free pair of neutral barium and gold atoms, lowest-energy electronic state found | scalar-relativistic r²SCAN | highest occupied orbital energy (0.4 Å apart) -4.27 eV | highest occupied orbital energy (0.45 Å apart) -4.53 eV | highest occupied orbital energy (0.5 Å apart) -3.90 eV | highest occupied orbital energy (0.6 Å apart) -4.16 eV | highest occupied orbital energy (0.7 Å apart) -2.16 eV | highest occupied orbital energy (0.8 Å apart) -3.24 eV
amorphous multicomponent oxide with In, Ga and Zn cations in a mole ratio of 5:1:6, O atom (bonded to 1 In and 3 Zn; 3.38 Å from the defect) at interstitial H (charge +1; as a hydroxyl; nearest metals Zn at 2.5 Å, Zn at 2.6 Å, In at 2.7 Å, In at 3.0 Å and Zn at 3.3 Å) | LAK on r²SCAN geometries (remark: such values missed their lab check; a learned potential made the glass) | quadrupole coupling C_Q of ¹⁷O 2.55 MHz
aqueous-phase Si–O bond scission in the SiO2 cluster model SiF3-OSiH3 by HO2⁻ without O–O cleavage in the anion, 3 additional explicit water molecules, 1 M etchant, associative mechanism | ωB97M-V/C-PCM//B3LYP-D4 (remark: this method missed its lab check) | Gibbs energy of the fourth transition state relative to the separated reactants (3 H transfers, 25 °C) -11.1 kJ/mol | Gibbs energy of the fourth intermediate relative to the separated reactants (adduct, 25 °C) -34.5 kJ/mol | Gibbs energy of the product complex relative to the separated reactants (25 °C) -50.0 kJ/mol
oxygen vacancy (V_O) in amorphous indium gallium zinc oxide with In:Ga:Zn = 2:1:3, 162-atom model no. 1, EF = E_CBM, chemical potential from ½O2 | DD-PBE0 (remark: a learned potential made the glass; not checked against measurements) | formation energy at the most stable site (charge +2) 1.67 eV | formation energy at the most stable site (charge 0) 2.31 eV
amorphous-phase InGaZnO4, Zn atom (bonded to 4 O; 3.98 Å from the defect) at interstitial H (charge +1; as a hydroxyl; nearest metals Zn at 2.3 Å, Zn at 2.6 Å, Zn at 2.6 Å, Zn at 2.7 Å and Ga at 2.8 Å) | LAK on r²SCAN geometries (remark: such values missed their lab check; a learned potential made the glass) | quadrupole coupling C_Q of ⁶⁷Zn 15.9 MHz
interstitial H in amorphous Ga-Zn-O with an Ga/Zn atomic ratio of 1/2, 156-atom supercell, sample 4 | HSE06 (relaxed in HSE06) + transition-state theory with r²SCAN prefactors (remark: a learned potential made the glass; the activation energy is too high, to judge by measurements) | log10 of the defect's diffusivity in cm²/s (charge +1, at 100 °C) -18.9 | log10 of the defect's diffusivity in cm²/s (charge +1, at 200 °C) -15.2 | log10 of the defect's diffusivity in cm²/s (charge +1, at 300 °C) -12.8 | log10 of the defect's diffusivity in cm²/s (charge +1, at 400 °C) -11.1
TiN(100) (bare) versus OH-terminated a-SiO2 at 4.1 per nm², initial uptake of HfCl4 after the inhibitor (dimethylamino)trimethylsilane (100 Pa; a layer with a one-molecule gap in each cell wherever it stays), p_precursor = 10 Pa | transition-state theory on r²SCAN+rVV10 (no better than guessing on published processes) (remark: this method missed its lab check on sticking probabilities; first steps on ideal surfaces, not a film's selectivity; one patch of a glass that a learned potential made; the slab has a lower form; this approach missed its lab check on selectivity; uptake on SiO2 may be too high; uptake on TiN(100) may be too high) | log10 of the uptake rate on TiN(100) over that on SiO2 (150 °C) 1.5 | log10 of the uptake rate on TiN(100) over that on SiO2 (250 °C) 2.0
amorphous Ga-Zn oxide (Ga:Zn = 5:1), O atom (bonded to 2 Ga and 1 Zn; 2.71 Å from the defect) at interstitial H (charge -1; as H on metal; nearest metals Ga at 1.5 Å, Ga at 1.8 Å, Ga at 3.0 Å, Ga at 3.1 Å and Ga at 3.2 Å) | r2SCAN (remark: not checked against measurements; a learned potential made the glass; usually not the lowest form at this charge; without the cell's charged background, about 0.2 eV higher per unit of positive charge; with the core hole its sign may differ) | initial-state O 1s binding-energy shift (relative to its element's mean in the defect-free film) -0.19 eV | initial-state O 1s binding-energy shift (relative to the same atom without the defect) -0.09 eV